Calculations on CaLu2O4 (space group Fd-3m) with r²SCAN yield a CBM effective mass of 0.41 m_0. Calculations on BaSrYFeO6 (space group F-43m) with WC (remark: doubtful: the gap is so narrow that the bands may be inverted) yield a CBM effective mass of 0.79 m_0. Calculations on Ni2SiO4 (space group Fd-3m) (-1.5% uniaxial strain along [111]) with mBJ yield a CBM effective mass of 1.90 m_0. Calculations on Ca3Sc3Si2TaO14 (space group P321) with r²SCAN (remark: doubtful) yield a CBM effective mass of 4.78 m_0. With LAK, we obtain for Mg2Cu4SiGeS6Se2 (space group Cm) a CBM effective mass of 0.35 m_0. Calculations on orthorhombic tridymite (SiO2) (space group C2221) with TPSS yield a CBM effective mass of 0.56 m_0. In experiments on SiO2 (amorphous), the electron mass is 0.5 m_e (film, tunnelling effective mass, thermally grown thin oxide, Fowler-Nordheim tunnelling). With r2SCAN+D3(BJ), we obtain for GaS (space group R-3m) ((10-10)-plane biaxial strain: +2%) (remark: doubtful) a CBM effective mass of 0.52 m_0. With GGA-PBEsol, we obtain for CsRbLa2O4 (space group P-6m2) (uniaxially strained by -1% along [1-100]) (remark: doubtful) a CBM effective mass of 0.62 m_0.